First-principles data

BeAgAuGeO4 (I-4, tetragonal); r2SCAN meta-GGA (remark: doubtful: the cell and its end members may not have kept one structure); ΔE_mix vs. I-4 BeAg2GeO4 and I-4 BeAu2GeO4: -3.773 meV atom⁻¹
Pb4S2SeTe (I-4m2, tetragonal), external pressure of 1 GPa; HSE06 hybrid DFT; unit-cell edge length a: 6.153 Å; unit-cell parameter c: 12.21 Å; mass density: 7.900 g/cm^3; mean nearest-neighbour distance: 2.964 Å; min. Se–1NN distance: 3.081 Å; distance from selenium to the furthest atom in its first coordination sphere: 3.138 Å